At the r2SCAN on HSE06 geometries level, a complex of O-site N and O-site N in monoclinic zirconium dioxide (charge +2, spin 1, on the O site with 3 Zr at a mean 2.09 Å and the O site with 3 Zr at a mean 2.09 Å, about C1 symmetry) (remark: such values missed their lab check; the ground state is unsure; not corrected for spin contamination; values under 150 MHz may be the supercell's) shows a ZFS parameter D (spin-spin only) of 17627 MHz and an absolute value of the rhombic ZFS parameter E (spin-spin part) of 71 MHz.